DFT results

crystal	symmetry	case	method	result
Al₃Ru₂	I4/mmm, #139	vacancy-mediated migration of Nb, Al-site substitutional–vacancy pair, vacancy also on the Al site	r²SCAN	Bader charge of Nb (at the transition state) 1.00 e; magnetic moment of Nb (at the transition state) 0 μB; relaxation volume (at the transition state) 0.2 Å³; shortest Nb-Ru distance (at the transition state) 2.53 Å; shortest Nb-Al distance (at the transition state) 2.69 Å
ruthenium aluminide (RuAl)	Pm3̄m, #221	Nb substitutional on Al	r²SCAN	Bader charge of Nb 1.37 e; magnetic moment of Nb 0 μB; relaxation volume 5.4 Å³; shortest Nb-Ru distance 2.62 Å; shortest Nb-Al distance 3.00 Å
TiAlN2	I41/amd	Nb migration by the interstitial mechanism, an ordered alloy	r²SCAN	Bader charge of Nb (in the lowest state) 1.66 e; magnetic moment of Nb (in the lowest state) 0 μB; relaxation volume (in the lowest state) 25.4 Å³; shortest Nb-N distance (in the lowest state) 2.12 Å
monoclinic zirconia	-	complex of a Nb substitutional on Zr and a Ge substitutional on Zr, charge -1, atom: Nb with 7 O at 1.92 to 2.30 Å, part of the defect	r²SCAN	Bader charge of Nb (ground state) 2.81 e